Calculated properties

| Crystal | Case | Functional | Remark | Result |
|---|---|---|---|---|
| outward diffusion of F at the Al-terminated θ-CuAl2(001) surface | 1.4 F atoms/nm², from its most stable site 2.15 to 5 Å deep to that up to 2.15 Å deep | r²SCAN+rVV10 on rescaled rev-vdW-DF2 geometries | not checked against measurements | overall classical barrier height (ZPE excluded) 0.68 eV |
| hydroxylated rutile SnO2(110) (4.7 terminal OH nm⁻², 4.7 bridging OH nm⁻²) | reaction O-H* + Sn(hmds)2 → O-Sn(hmds)* + SiMe3(NHSiMe3) (first ligand exchange; hmds = bis(trimethylsilyl)amido), 1.29 nm² cell | RPBE//r²SCAN+rVV10 | r2SCAN+rVV10 missed its lab check on barriers; other bonds change too; sensitive to the slab's thickness; the path ends above the lowest product, and the step's own rise may be far lower | overall barrier height, largest energy difference between any state and a later, higher one, counting desorption 2.01 eV |
| hydroxylated m-ZrO2(-111) with 4.5 bridging OH groups per nm² | reaction O-H* + SiH2(NEt2)2 → O-SiH2(NEt2)* + HNEt2 (first ligand exchange), 1.33 nm² cell | rev-vdW-DF2//r²SCAN+rVV10 | r2SCAN+rVV10 missed its lab check on barriers; a higher saddle may lie on the way; the path ends above the lowest product, and the step's own rise may be far lower | overall barrier height, largest energy difference between any state and a later, higher one, counting desorption 1.10 eV |
| H-passivated Ge(100)-(2×1), each dimer atom bonded to one H | reaction Ge-H* + Ti(OiPr)4 → Ge-OiPr* + TiH(OiPr)3 (ligand's swap with surface hydrogen), 1.28 nm² cell | HSE06-D3(BJ)//r²SCAN+rVV10 | not checked against measurements | overall barrier height, largest energy difference between any state and a later, higher one, counting desorption 2.23 eV |